* Sb₄S₃Te₃ (C2/m), +2.4% uniaxial strain parallel to [001]: DFT-LDA mean atomic volume 28.2 Å3/atom
* SnPbGe₂ (R3m): MACE-MPA-0 (machine-learned potential) E_form 0.14 eV atom⁻¹
* Ga3PAs2 (Imm2): GFN1-xTB (tight binding) mean atomic volume 23.5 Å3/atom
* Al₄SbP₃ (P-43m): DFT (PBEsol) Poisson's ratio (Hill) 0.274, calculated Vickers hardness (empirical relation) 6.108 GPa, longitudinal wave velocity of the polycrystalline aggregate 6.590 km/s, v_t (polycrystal) 3.676 km/s, θ_D from the mean sound velocity 432.5 K